DFT results

Task: estimate the LDA result for trigonal GaAlNAs (No. 156) (on the lattice of GaAlNP) (remark: doubtful: differences from other cells or methods may come from unequal k-meshes, smearings or other settings; without LO-TO splitting).
Answer: highest zone-center phonon 586 cm⁻¹

Q: What does r2SCAN give for a sheet of BiScSeTe2 (remark: doubtful: the k-points may have missed a band edge, or a crossing of bands)?
A: The ionization energy is 5.55 eV.

Task: estimate the LDA result for 1T-HfSe₂ (No. 164) (+1.5% biaxial strain in the (0001) plane) (remark: without LO-TO splitting).
Answer: highest zone-center phonon 212 cm⁻¹

Q: What does r2SCAN give for monoclinic CoPt₂NiGe₄ (No. 6) (-0.8% uniaxial strain along [100])?
A: The lattice constant a is 5.377 Å, the lattice constant b is 3.600 Å, the lattice constant c is 6.072 Å, the density is 11.28 g/cm³, the mean distance to the nearest neighbour is 2.383 Å and the shortest distance from Pt to its first shell of neighbours is 2.480 Å.

Q: What does PBE give for tetragonal GeBi₂Se₂Te₂ (No. 119)?
A: The volume is 31.8 Å³ per atom.

Q: What does PW91 give for NbNi9Ga2 (P4/mmm) (-2% biaxial strain in the (001) plane) (remark: doubtful: the average over energy may be far from the value at the Fermi level itself, and can even change the other way)?
A: The density of states within about 0.4 eV of the Fermi level is 0.535 states/eV per atom.

Task: estimate the PET-OMAD-S (machine-learned potential) result for hexagonal TaTiN₂ (No. 187).
Answer: volume 10.1 Å³ per atom

Task: estimate the PBEsol result for Cu2CdSnO4 (P-3m1) (at 16 GPa).
Answer: spin polarisation near the Fermi level -26.75 % and largest spin moment on one atom 0.152 μB

Task: estimate the PBE result for rhombohedral GaInAsBi (No. 160).
Answer: volume 31.5 Å³ per atom

Task: estimate the SevenNet-0+D3(BJ) (machine-learned potential) result for alpha-GaPO₄ (-1.5% biaxial strain in the (0001) plane).
Answer: energy relative to the unstrained cell 1.327 meV/atom and mean in-plane stress, positive in tension -1.126 GPa

Task: estimate the PBE+D3(BJ) result for hexagonal AlTaO₄ (No. 187).
Answer: formation energy -2.02 eV per atom

Task: estimate the EAM (force field) result for tetragonal TiCu (No. 129) (-4.5% biaxial strain in the (001) plane, other dimensions held).
Answer: lowest optical phonon at the zone centre (negative if imaginary) 189.9 cm⁻¹